At the r²SCAN molecular dynamics level, the recoil ejection of H2O from the surface of reconstructed amorphous SiO2 with OH, plus 4.1 HF per nm² (kick along the outward normal to the group H2O as a whole, which has no covalent bonds to the surface and whose H is outermost, 1.45 nm² cell at 0 K) (remark: not checked against measurements; a learned potential made the glass) shows an estimated residual outward kinetic energy of H2O after escape, for a recoil energy of 1.076 eV of 0.07 eV and an estimated residual outward kinetic energy of H2O after escape, for a recoil energy of 1.423 eV of 0.53 eV.